N vacancy in a sandwich of monoclinic HfO2(010) between TiN(001) electrodes, in the electrode, 4.2 Å from interface 1, coordinated by 6 Ti, 9.4×10¹³ cm⁻²; r2SCAN (remark: one site in one model); shortest Ti–Ti interatomic distance across the vacancy: 3.00 Å